O-site vacancy near the SiO2 (nitrided)/SiC (4H, polar faces) interface, 0.4 Å into the amorphous SiO2 from interface 1, the Si face, (0001), of 4H-SiC against nitrided SiO2, total charge 0, reaction: Si-Si + HF → Si-F + H-Si by HISS (remark: one path at one site in one model; may include a change elsewhere in the stack; not checked against measurements) -> initial-state energy relative to the isolated neutral site and gas-phase HF -0.16 eV, TS energy referenced to the separated reactants, neutral site and gas-phase HF 1.02 eV, final-state energy relative to the isolated neutral site and gas-phase HF -1.69 eV